Computed values

an unsupported 6-cation-layer HfO₂ (101) slab cleaved from the tetragonal P42/nmc phase (indexed on a 3.6 × 3.6 × 5.2 Å cell, bare, doped with 1 La for Hf and 1 F for O per 45 Å² cell, dopants in the outermost cation layer) was studied in one-shot HSE06 on r2SCAN+rVV10 orbitals and geometries (remark: the same calculation in r2SCAN+rVV10 missed its lab check; the doped film is only metastable; the doped film is only metastable with the dopants in the middle), where its segregation energy from the film's middle (negative if favorable) equals -2.186 eV per La.